Simulation summary

We ran MGGAC on a neutral Rh antisite on the Au site in Mg-Rh-Au compound Mg<sub>2</sub>RhAu (No. 225) (supercell of 32 atoms) and found that its density of electronic states g(E) within roughly 0.4 eV on either side of the Fermi level is 0.315 states/eV per atom.
When a neutral vacant La site (next to 3 As, 1 Sb and 2 Te) in La<sub>4</sub>SbAs<sub>2</sub>Te (No. 10) (supercell of 32 atoms) is calculated with r²SCAN, the density of electronic states g(E) within roughly 0.4 eV on either side of the Fermi level is 0.169 states/eV per atom.
We ran OFR2 on hafnium titanium telluride (HfTiTe<sub>4</sub>) (No. 74) and found that its density of electronic states g(E) within roughly 0.4 eV on either side of the Fermi level is 0.385 states/eV per atom.
When a neutral vacant C site (site 1 of 4) in zirconium tantalum carbide (Zr<sub>3</sub>Ta<sub>4</sub>C<sub>7</sub>) (No. 2) (supercell of 42 atoms) is calculated with PBEsol, the density of electronic states g(E) within roughly 0.4 eV on either side of the Fermi level is 0.247 states/eV per atom.
When Zr-site Sc in L21 Zr<sub>2</sub>TiAl (substitution level 1/16) is calculated with HSE06, the density of electronic states g(E) within roughly 0.4 eV on either side of the Fermi level is 0.481 states/eV per atom, the DOS spin polarization near E<sub>F</sub> is -35.60 %, the total magnetization of the cell is 22.57 μB and the maximum local spin moment is 1.876 μB.
We ran SOGGA on Ni-site Co (site 3 of 7) in Pt-Ni compound Pt<sub>3</sub>Ni<sub>7</sub> (No. 25) (substitution level 1/28) and found that its density of electronic states g(E) within roughly 0.4 eV on either side of the Fermi level is 1.491 states/eV per atom, its DOS spin polarization near E<sub>F</sub> is -48.69 %, its total magnetization of the cell is 22.11 μB and its maximum local spin moment is 1.849 μB.
When vanadium hafnium tantalum carbide (VHf<sub>4</sub>TaC<sub>6</sub>) (No. 1) is calculated with r²SCAN+rVV10, the density of electronic states g(E) within roughly 0.4 eV on either side of the Fermi level is 0.300 states/eV per atom.
We ran PBEsol on La-site Y in lanthanum tantalum nitride (LaTa<sub>2</sub>N<sub>4</sub>) (No. 63) (substitution level 1/6) and found that its density of electronic states g(E) within roughly 0.4 eV on either side of the Fermi level is 0.172 states/eV per atom.
When a neutral vacant C site (site 4 of 5) in TaMo<sub>2</sub>Si<sub>2</sub>C<sub>5</sub> (No. 156) (supercell of 40 atoms) is calculated with r²SCAN, the density of electronic states g(E) within roughly 0.4 eV on either side of the Fermi level is 0.475 states/eV per atom.
When W-site Zr in beta-tungsten diphosphide (substitution level 1/12) is calculated with r²SCAN+SOC, the density of electronic states g(E) within roughly 0.4 eV on either side of the Fermi level is 0.189 states/eV per atom.
We ran LDA on iron germanide (Fe<sub>2</sub>Ge) (No. 189) and found that its density of electronic states g(E) within roughly 0.4 eV on either side of the Fermi level is 0.824 states/eV per atom, its DOS spin polarization near E<sub>F</sub> is -62.27 % and its maximum local spin moment is 2.216 μB.
We ran BEEF-vdW on calcium ruthenium zinc boride (CaRu<sub>2</sub>Zn<sub>2</sub>B) (No. 123) and found that its density of electronic states g(E) within roughly 0.4 eV on either side of the Fermi level is 0.626 states/eV per atom.
When Se-site Cl (next to 1 Mn, 1 Nb and 2 V) in niobium vanadium manganese selenide (NbVMnSe<sub>4</sub>) (No. 1) (substitution level 1/16) is calculated with PBEsol, the density of electronic states g(E) within roughly 0.4 eV on either side of the Fermi level is 0.525 states/eV per atom, the DOS spin polarization near E<sub>F</sub> is -0.41 %, the total magnetization of the cell is 0.263 μB and the maximum local spin moment is 3.709 μB.
When Sc substituting for Ta in A15 Ta3Au (Pm-3n) (8.33% Sc) is calculated with OFR2, the density of electronic states g(E) within roughly 0.4 eV on either side of the Fermi level is 0.967 states/eV per atom.
We ran r²SCAN on the Ta-Ru-Pt compound Ta<sub>5</sub>Ru<sub>6</sub>Pt (No. 71) and found that its density of electronic states g(E) within roughly 0.4 eV on either side of the Fermi level is 0.540 states/eV per atom.
We ran PBEsol on O-site C in scandium oxide (Sc<sub>5</sub>O<sub>2</sub>) (No. 15) (25% C-doped) and found that its density of electronic states g(E) within roughly 0.4 eV on either side of the Fermi level is 1.091 states/eV per atom.